{"compound": "ordered Cs₀.₅Rb₀.₅ZnP", "space_group": "P3̄m1, No. 164", "method": "r2SCAN", "conduction-band effective mass [m₀]": 0.40}
{"compound": "InGa₃AsBi₃", "space_group": "Amm2, No. 38", "system": "-0.5% biaxial strain in the (001) plane", "method": "r2SCAN+rVV10", "average volume per atom [A^3/atom]": 30.4}